First-principles data

formula, symmetry, system, method, remark, result
rhombohedral Mn4As6S3, R3m, -, DFT-PBEsol, "doubtful: the average over energy may be far from the value at the Fermi level itself, and can even change the other way", density of states N(E) averaged over approximately EF ± 0.4 eV 0.327 states/eV per atom
monoclinic Mo3P (molybdenum phosphide), C2, "sulfur-for-phosphorus substitution, 1-in-8 replacement", DFT (r2SCAN), -, density of states N(E) averaged over approximately EF ± 0.4 eV 0.671 states/eV per atom
Pd2In3, P-3m1, "Ta substituting for Pd, 1 in 12", hybrid DFT (HSE06), -, density of states N(E) averaged over approximately EF ± 0.4 eV 0.284 states/eV per atom
TiNbMo, P3m1, "Mn substituting for Mo, 1 in 9", DFT (r2SCAN), -, density of states N(E) averaged over approximately EF ± 0.4 eV 1.049 states/eV per atom
tetragonal TaRu2RhAl2 intermetallic, P4mm, -, r2SCAN+SOC, -, density of states N(E) averaged over approximately EF ± 0.4 eV 0.537 states/eV per atom
tetragonal ordered Y4Ge2.5Sn0.5, I-4, "neutral germanium vacancy (site 1 of 2), 28-atom host supercell", r2SCAN+SOC, -, density of states N(E) averaged over approximately EF ± 0.4 eV 0.575 states/eV per atom
C11b PdTi2, -, -, MS0, -, density of states N(E) averaged over approximately EF ± 0.4 eV 0.674 states/eV per atom
hexagonal GaMn3, -, "zirconium-for-manganese substitution, 1-in-18 replacement", hybrid DFT (HSE06), not the ground state, density of states N(E) averaged over approximately EF ± 0.4 eV 0.393 states/eV per atom; spin polarization P close to the Fermi level -37.40 %; net magnetic moment of the simulation cell (spin only) 71.17 Bohr magnetons; largest local magnetic moment (spin contribution) 4.402 Bohr magnetons
monoclinic Mg3ZnLa4Sn4 intermetallic, C2/m, -, DFT-PBEsol, doubtful: it relaxed to a cell whose proportions differ from the given one's by over 8%, density of states N(E) averaged over approximately EF ± 0.4 eV 0.542 states/eV per atom; G_Hill 34.06 GPa; E_Hill 84.89 GPa; maximum phonon frequency at Γ (simulation cell) 254.4 cm-1; mixing enthalpy with respect to I4/mmm MgLaSn and I4/mmm ZnLaSn 4.542 meV atom⁻¹; Hill-averaged Poisson ratio 0.246
orthorhombic ordered Sc2Te0.5S0.5, Imma, -, v2-sregTM, -, density of states N(E) averaged over approximately EF ± 0.4 eV 0.811 states/eV per atom
cubic WRh7 intermetallic, Fm-3m, "neutral rhodium vacancy (next to 12 Rh), 32-atom host supercell", DFT (r2SCAN), -, density of states N(E) averaged over approximately EF ± 0.4 eV 1.045 states/eV per atom
tetragonal MoMnCo2 intermetallic, P4/mmm, "neutral molybdenum vacancy, 32-atom host supercell", r2SCAN+rVV10, doubtful, density of states N(E) averaged over approximately EF ± 0.4 eV 0.840 states/eV per atom; spin polarization P close to the Fermi level -13.99 %; net magnetic moment of the simulation cell (spin only) 19.62 Bohr magnetons; largest local magnetic moment (spin contribution) 3.363 Bohr magnetons